{"formula": "amorphous SiO2 with 4.1 OH/nm²", "case": "reaction Mo(CO)6 → Mo(CO)5* + CO at a full inhibitor layer of butyltrihydroxysilane (bound by Si(nBu)(OH)3 + H* → SiC4H11O2* + H2O; 2.8 per nm²), less one molecule per cell,, surface cell area 1.45 nm²", "xc": "optB88-vdW//r2SCAN+rVV10", "remark": "not checked against measurements; an unconfirmed saddle; one patch of a glass that a learned potential made; the slab has a lower form", "energy of the transition state with respect to the separated reactants [eV]": 0.28, "barrier height measured from the adsorbed state [eV]": 1.32, "TS energy on the inhibited surface relative to that on the uninhibited surface, each at its best site [eV]": 0.13}